First-principles data

Crystal	Space group	Theory	Remark	Result
orthorhombic MgCdZnO3	Imm2	TASK	-	calculated energy gap 1.98 eV
Ba2PbSnF8	P4mm	LDA	-	hole eff. mass (directional harmonic avg.) 2.442 m_0
orthorhombic BaPbZr2O6	Pmm2	PBEsol	doubtful	hole eff. mass (directional harmonic avg.) 1.697 m_0
orthorhombic TaNb2N3	Amm2	MACE-MPA-0 (machine-learned potential)	-	cell volume per atom 10.9 Å³ per atom